Crystal, Symmetry, System, Theory, Remark, Initial-state Zn 2p binding-energy shift from the perfect crystal (one atom 2.7 Å from the defect's centre) [eV], Initial-state Ga 2p binding-energy shift from the perfect crystal (mean over 2 atoms 3.5 Å from the defect's centre) [eV], Initial-state Zn 2p binding-energy shift from the perfect crystal (mean over 2 atoms 4.3 Å from the defect's centre) [eV]
monoclinic InGaZnO4, P2/m, "nearest-neighbor Al_Ga–Al_Ga pair, row-ordered Ga/Zn, charge state 0", r2SCAN, "such values missed their lab check, which had only other elements", 0.08, 0.07, 0.05